First-principles data

## hydroxylated monoclinic HfO2(-111), with 2.3 terminal OH and 2.3 bridging OH per nm², C atom (in C6H14O3V; bonded to 3 H and C; one of 4 alike) of the adsorbed product of the step O-H* + VO(OiPr)3 → O-VO(OiPr)2* + iPrOH, coverage 0.76 per nm²
PBEsol ΔSCF on r2SCAN+rVV10 geometries results
remark: its lab check passed, but had no case like this; the product may have lower forms
C 1s binding energy (referenced to the vacuum level of the adsorbate-free surface, calibrated to one measured line): 289.61 eV

## pristine surface of amorphous Al₂O₃, C atom (in C2H5S; bonded to 3 H and C) of reacted EtSH (split into C2H5S (on Al) and H (on O)), adsorbed at a surface density of 0.90 × 10¹⁴ per cm²
HSE06 ΔSCF on r2SCAN+rVV10 geometries results
remark: its lab check passed, but had no case like this; one small patch, and a learned potential made the glass; other products may be lower
C 1s binding energy (referenced to the vacuum level of the adsorbate-free surface, calibrated to one measured line): 289.78 eV

## α-cristobalite SiO2(101) with 4.9 single silanols per nm², C atom (in a molecule with no bond to the surface; bonded to 2 H, N and C; one of 2 alike) of intact adsorbed HNEt2, coverage 0.61 per nm²
PBEsol ΔSCF on r2SCAN+rVV10 geometries results
remark: its lab check passed, but had no case like this; at best metastable, as a reacted form is lower
C 1s binding energy (referenced to the vacuum level of the adsorbate-free surface, calibrated to one measured line): 291.42 eV